First-principles data

Task: estimate the WC result for potassium titanium lead oxide (K8TiPbO8) in #1 (remark: doubtful: it includes the strain energy of another functional's geometry).
Answer: formation energy referenced to the P-1 phases of K4PbO4 and K4TiO4 4.599 meV/atom